interstitial H at the coincidence interface of Al-terminated θ-CuAl2(001) with Ta-terminated WC-type TaN(0001), one solute atom per 1.08 nm², matched at 3:15 surface cells, rotated by 15°, TaN strained by 0.1% and -3.7%
functional: r²SCAN
remark: not checked against measurements; an idealized interface, with no sites tried inside the TaN; the host has moments that may be an artifact; the conductor would break within itself first; the fracture surfaces are metastable
free-surface segregation energy from an interstitial site in bulk CuAl₂ (negative if bound), solute on the CuAl₂ fracture surface: -0.72 eV